bare W(110) versus amorphous Si3N4 with 4.3 NH2 and 4.3 NH per nm², initial uptake of bis(tert-butylimido)bis(dimethylamido)molybdenum after the inhibitor aniline (100 Pa; a full layer wherever it stays), at 10 Pa precursor
functional: transition-state theory on optB88-vdW//r2SCAN+rVV10 (no better than guessing on published processes)
remark: r2SCAN+rVV10 missed its lab check on sticking probabilities; first steps on ideal surfaces, not a film's selectivity; one patch of a glass that a learned potential made; the slab has a lower form; this approach missed its lab check on selectivity; uptake on W(110) is rough
log10(R_W(110)/R_Si3N4) for uptake at 150 °C: 2.7
log10(R_W(110)/R_Si3N4) for uptake at 250 °C: 2.4
log10(R_W(110)/R_Si3N4) for uptake at 350 °C: 1.8

methyl-terminated OSG (SiCOH) with Me/Si = 1.0 (Si22C22O33H66 cell), one H2 molecule, at the migration bottleneck of one glass model, centred 1.32 Å from the nearest atom before gas insertion, tightest contact 2.02 Å from guest H to host H
functional: r2SCAN+rVV10
remark: not checked against measurements; the glass is a bond-switching model
Ea for permeation (highest transition state on the easiest route through the glass vs. the free gas): 0.27 eV
diffusion activation energy ED (maximum along the most favourable pathway through the glass, measured from the most stable site): 0.34 eV
ΔZPE (permeation barrier): 0.08 eV

free-standing (101) slab of tetragonal (P42/nmc) Hf0.5Zr0.5O2 with 2 cation layers, Miller indices referred to a 3.6 × 3.6 × 5.2 Å cell, alternating Hf and Zr planes, 4 H2O adsorbed per 45 Å² cell on each surface
functional: r2SCAN+rVV10
remark: not checked against measurements
mean d(M–O_3c) at the surface: 2.10 angstrom
average Bader charge of surface O_3c: -1.29 e
mean d(M–O_4c) at the surface: 2.25 angstrom
average Bader charge of surface O_4c: -1.34 e
average metal–OH bond length of surface μ_1-OH: 2.10 angstrom
mean QTAIM charge of surface OH with 1 nearest-neighbour cation: -0.69 e

4H-SiC (P63mc) with Ge on 1.56% of the C sites (7.6×10²⁰ cm⁻³), periodic array of neutral dopants, site beside 4 Si (quasi-cubic), at the undoped r2SCAN lattice, site symmetry 3m, no spin-orbit coupling
functional: HSE06 on r2SCAN geometries
remark: not checked against measurements; another form is close in energy, and other methods may prefer it; the valence band edge is ill-defined
calculated average energy of the dopant-induced band in the gap above Ev: 0.28 eV
calculated onset of the in-gap impurity band (VBM set to zero): 0.12 eV
calculated highest energy of the in-gap dopant band relative to the VB edge: 0.45 eV
electron filling of the in-gap dopant band: 100 %
weight of the in-gap impurity states on the Ge site: 24 %
proportion of the impurity-induced gap states on the germanium atom's nearest neighbours: 17 %

GaF2Cl → GaFCl + F (gas phase)
functional: r2SCAN-D4//ωB97X-D3(BJ)
remark: not checked against measurements
bond cleavage energy at 0 K: 5.08 eV

single gas-phase pair of neutral Cr and Co atoms, lowest-lying state found, measured from the free-atom dissociation limit
functional: scalar-relativistic CCSD(T)
remark: not checked against measurements
potential energy of interaction with the atoms 0.6 Å apart: 551.9 eV
potential energy of interaction with the atoms 0.7 Å apart: 297.9 eV
potential energy of interaction with the atoms 0.8 Å apart: 170.1 eV
potential energy of interaction with the atoms 0.9 Å apart: 99.03 eV
potential energy of interaction with the atoms 1 Å apart: 57.26 eV
potential energy of interaction with the atoms 1.1 Å apart: 32.29 eV

one Li atom on a free-standing trigonal-prismatic (1H) WS2 monolayer with two adjacent S top-bottom pairs missing, adsorption configuration, supercell of 77 atoms excluding the adatom
functional: r2SCAN+rVV10
top filled electronic level, measured from the vacuum level on the side where the atom sits: -5.04 eV
lowest unoccupied level relative to vacuum on the atom side: -4.57 eV

amorphous In-Ga oxide (In:Ga = 2:1), O atom (bonded to 3 In and 1 Ga; 3.01 Å from the defect) at an O vacancy holding one H (charge +1; as H on metal; the missing O was bonded to 2 In and 1 Ga; nearest metals In at 2.0 Å, In at 2.1 Å, Ga at 2.8 Å, In at 3.1 Å and Ga at 3.2 Å)
functional: HSE06 on r2SCAN geometries
remark: such values missed their lab check; a learned potential made the glass; includes a lasting rearrangement of the glass; the sign means little, as η is near 1
C_Q(¹⁷O): 1.72 MHz

low-density a-InGaZnO4 model with ρ = 4.75 g·cm⁻³, In atom (bonded to 4 O; 3.83 Å from the defect) at an O vacancy holding one H (charge +1; as H on metal; the missing O was bonded to 3 In; nearest metals In at 2.0 Å, In at 2.2 Å, In at 2.3 Å, Ga at 3.2 Å and Zn at 3.6 Å)
functional: LAK on r2SCAN geometries
remark: such values missed their lab check, which had only other elements; a learned potential made the glass
¹¹⁵In quadrupole coupling C_Q (eQV_zz/h): -115 MHz

crystalline germanium (Fd-3m) with 8.1×10²⁰ cm⁻³ of boron impurities occupying 1.85% of the lattice sites, regularly spaced neutral dopants, constrained to the pristine r2SCAN cell, no SO coupling, CBM assigned to the L point
functional: TASK on r2SCAN geometries
remark: not checked against measurements
rms hole–defect scattering matrix element of the dopant multiplied by supercell volume Ω, for q = 0.64 Å⁻¹ at 0.47 eV from the valence band maximum: 8 eV Å³

AuCd3 (No. 185), structure optimized with r2SCAN
functional: DFT-r2SCAN
ρ₀λ product along a (constant mean free path approximation): 14.7 ×10⁻¹⁶ Ω m²
ρ₀λ product along c (constant mean free path approximation): 19.1 ×10⁻¹⁶ Ω m²
constant-mean-free-path ρλ (harmonic mean over the three principal axes): 15.9 ×10⁻¹⁶ Ω m²

WC-type NbN, structure optimized with r2SCAN
functional: LAK + Boltzmann transport with a constant mean free path
remark: not checked against measurements
[ρ(B) − ρ(0)]/ρ(0) (orbital, B ⊥ J, mean of three axes, Bλ = 100 T nm): 1.4 %
[ρ(B) − ρ(0)]/ρ(0) (orbital, B ⊥ J, mean of three axes, Bλ = 1000 T nm): 110 %
longitudinal orbital magnetoresistance Δρ/ρ at Bℓ = 100 T nm, averaged over three axes: 0.034 %
longitudinal orbital magnetoresistance Δρ/ρ at Bℓ = 1000 T nm, averaged over three axes: 0.81 %

a-InGaO (In:Ga = 1:5), Ga atom (neighbours O at 1.82, 1.89 and 1.91 Å; nearest metal Ga at 2.89 Å; 1.87 Å from the defect) with the most spin in its sphere at an O vacancy (charge +1; the missing O was bonded to 4 Ga; nearest metals Ga at 1.9 Å, Ga at 2.1 Å, Ga at 2.4 Å, Ga at 2.4 Å and Ga at 3.2 Å)
functional: DFT-r2SCAN
remark: not checked against measurements; a learned potential made the glass; this method's Ga and In couplings were 30 to 70% too small in two measured radicals; the isotropic part lacks core polarization; this form is never the stable one in HSE06
⁶⁹Ga isotropic HFC constant: 2501 MHz
⁶⁹Ga principal hyperfine coupling (smallest in magnitude): 2428 MHz
intermediate-magnitude ⁶⁹Ga A-tensor principal component: 2431 MHz
⁶⁹Ga hyperfine tensor eigenvalue of greatest magnitude: 2644 MHz

amorphous Ga-Zn oxide (Ga:Zn = 1:5), Zn atom (bonded to 4 O at 1.92 to 2.06 Å), defect-free, quenched sample 1
functional: DFT-r2SCAN
remark: such values missed their lab check; a learned potential made the glass
electric quadrupole interaction constant C_Q(⁶⁷Zn): 23.5 MHz
quadrupole asymmetry parameter η: 0.55

B/P co-doped amorphous silica (3 B and 2 P per 14 Si, Si28B6P4O75 supercell), reaction Si-O + H2 → Si-H + H-O of one molecule with one Si-O bond, at one 1.62 Å bond picked for a low product, with the attacked Si bonded to 4 O, and the leaving O to 1 B and 1 Si at an angle of 121° to the bond, at the transition state
functional: r2SCAN+rVV10
remark: the glass is a bond-switching model; other bonds change too
imaginary frequency (rest of the glass fixed): 1218 1/cm
Si(attacked)–O(leaving) distance: 1.80 angstrom
d(Si–H) between the attacked atom and the attacking atom from the molecule: 1.68 angstrom
distance between the molecule's attacking and transferred hydrogen atoms: 1.04 angstrom
distance between the leaving-group oxygen and the transferring hydrogen: 1.23 angstrom

porous methylated silica glass (SiCOH) containing two CH3 groups per three Si (modeled by Si27C18O45H54), one Xe atom, most stable location in one simulation box, center-to-nearest-atom distance in undisturbed glass: 3.01 Å, shortest contact: Xe···H 3.25 Å
functional: PBE0-D3(BJ) on r2SCAN+rVV10 geometries
remark: not checked against measurements; the glass is a bond-switching model
solution energy E_sol (gas-phase reference, negative = bound): -0.28 eV

β-Si3N4 (No. 176), substitutional As impurity at the Si site (AsSi), net spin moment: 0 μB for charge -1, 1 μB for charge -2
functional: HSE06 + one-dimensional multiphonon theory
remark: it has rearranged away from the named sites; one charge is never the lowest (negative U); the carrier changes its orbital on the way; from an extrapolated curve; depends on where the coupling is taken; such values missed their lab check badly, and real capture can be far faster
direct multiphonon-emission cross section for conduction-band electron capture at 300 K, q = -1: 1e-19 cm²
direct multiphonon-emission cross section for conduction-band electron capture at 150 K, q = -1: 4.9e-21 cm²
direct multiphonon-emission cross section for conduction-band electron capture at 450 K, q = -1: 4.8e-19 cm²
electron trapping coefficient at 300 K via direct multiphonon emission, trap charge state -1 prior to capture: 1.4e-12 cm³/s
local Arrhenius activation energy of the electron-capture cross-section σn at about 300 K, trap charge -1 before capture: 0.11 eV

Ta(NH3)I4* on the N-terminated ε-TaN(10-11) surface
functional: rev-vdW-DF2
remark: some starts fell apart, so it may be short-lived
net Bader charge of the adsorbate: -0.28 e
ΔΦ upon adsorption (1 adsorbate per 1.12 nm²): 0.30 eV
ω_max of the adsorbate (harmonic): 3409 1/cm

gas-phase reaction AlH2(NEtMe) → AlH2 + NEtMe
functional: r2SCAN-D4//PBE0-D3(BJ)
remark: not checked against measurements
BDE_298: 367.2 kJ/mol

tricarbonyl(1,3-cyclohexadiene)ruthenium adsorbed on α-cristobalite SiO2(101) with 4.9 single silanols per nm², associative (non-dissociative) adsorption at 0.61 nm⁻²
functional: r2SCAN+rVV10
surface distortion energy: 0.12 eV
adsorbate distortion energy: 0.02 eV
interaction term of the adsorption energy, with adsorbate and surface in their deformed geometries: -0.82 eV
E_ads,nl (nonlocal dispersion part of the adsorption energy): -0.41 eV

gaseous GeHFCl2, name: dichlorofluorogermane
functional: ωB97M-V//ωB97X-D3(BJ)
energy of the relaxed cation relative to the cation at the neutral geometry: -0.74 eV

CNH* dissociation into NH* and C* on the Ni/Si-terminated NiSi(111) surface
functional: rev-vdW-DF2
remark: this method missed its lab check
activation barrier relative to the adsorbed reactant: 1.42 eV

4H-SiC, substitutional Be impurity at the C site (BeC), 4H, [Be_C(k)] = 1×10²⁰ cm⁻³, q = +4, Be atom relaxed off-site, akin to an interstitial–vacancy complex, electron–phonon scattering not included
functional: r2SCAN + T-matrix and Boltzmann transport
remark: this method missed its lab check on dopants that give free carriers; the defect's scattering is probably a little low
in-plane (⊥ c) lattice thermal conductivity at 300 K: 197 W m⁻¹ K⁻¹
κph(300 K) along c: 176 W m⁻¹ K⁻¹

the reaction Ta(CH3)Cl* → TaCl* + CH3* on Si-terminated TaSi2(10-12)
functional: harmonic transition-state theory on r2SCAN+rVV10//rev-vdW-DF2
remark: the same calculation in rev-vdW-DF2 missed its lab check on barriers
log10(k1/s⁻¹), forward step, T = 200 °C: 6.6
log10(k1/s⁻¹), forward step, T = 300 °C: 7.8
log10(k1/s⁻¹), forward step, T = 400 °C: 8.6
log10 of the reverse rate constant in s⁻¹ at 300 °C, per site at unit coverages: 2.9